Crystal & Space group & Case & Functional & Remark & a_iso(⁷³Ge) [MHz] & Uniaxial part (A∥ − A_iso)/2 of the Ge-73 hyperfine tensor [MHz] \\
\hline
wurtzite AlN & P63mc & B on Al's site next to Ge on Al's site, charge 0, spin 1/2, about C1 symmetry, nucleus: Ge with 4 N at 1.95 to 2.08 Å, part of the defect and with the most spin & hybrid DFT (HSE06) & this charge is never the stable one; the isotropic part lacks core polarization & -574 & -8.75 \\
germanium (Ge) & - & Mg_Ge center, at the measured lattice, charge -1, spin 1/2, about Cs symmetry, nucleus: Ge with 4 Ge at 2.44 to 2.46 Å, 6.32 Å from the atom with the most spin, mean of 2 alike & hybrid DFT (HSE06) & not fully relaxed; probably depends on the cell's size; sensitive to the k-mesh; the isotropic part lacks core polarization & -1.01 & -1.51 \\
rutile germania & - & Mo_Ge center, charge 0, spin 1, about D2h symmetry, nucleus: Ge with 6 O at 1.88 to 1.90 Å, 3.45 Å from the atom with the most spin, mean of 4 alike & DD-PBE0 on HSE06 geometries & the isotropic part lacks core polarization & -4.91 & -0.19 \\
zinc-blende SiGe & - & Ni_Si center, an ordered alloy, charge +1, spin 1/2, about C3v symmetry, nucleus: Ge with 4 Si at 2.40 Å, 6.04 Å from the atom with the most spin, mean of 3 alike & PBEsol on HSE06 geometries & sensitive to the k-mesh; the isotropic part lacks core polarization & -5.06 & -1.53 \\
monoclinic zirconium dioxide & P21/c, monoclinic & (Ge_Zr + C_O) complex, charge -1, spin 1/2, on the O site with 4 Zr at a mean 2.21 Å, about C1 symmetry, nucleus: Ge with 3 O at 1.81 to 1.87 Å and 1 C at 1.91 Å, part of the defect, 1.91 Å from the atom with the most spin & r²SCAN on HSE06 geometries & this charge is never the stable one; the isotropic part lacks core polarization & 26.3 & -0.72 \\
A-type lanthana & - & (O_i + Ge_La) complex, charge +2, spin 1/2, about C1 symmetry, nucleus: Ge with 4 O at 1.76 to 1.81 Å, part of the defect, 2.79 Å from the atom with the most spin & r²SCAN on HSE06 geometries & the isotropic part lacks core polarization & 1.52 & -0.04 \\
alpha-aluminum oxide & - & (Si_Al + Ge_Al) complex, charge +1, spin 1/2, about C1 symmetry, nucleus: Ge with 5 O at 1.87 to 2.14 Å, part of the defect and with the most spin & hybrid DFT (HSE06) & this charge is never the stable one; the isotropic part lacks core polarization & -1574 & -2.94 \\